Calculated properties

Crystal  Case  Functional  Remark  E(neutral) − E(anion) with both at the neutral equilibrium geometry [eV]
gaseous RhCl2Br  name: bromodichlororhodium  B2GP-PLYP-D3(BJ)//ωB97X-D3(BJ)  not checked against measurements; a ground state's spin is unsure; spin-contaminated  2.79